strontium oxide SrO2 [Pnma, No. 62], (010) biaxial strain, ε = +1% by r²SCAN => computed band gap 2.91 eV